At the DFT-PBE level, monoclinic CdHg2Zn5Te8 [Pm] shows a calculated E_gap of 0.83 eV.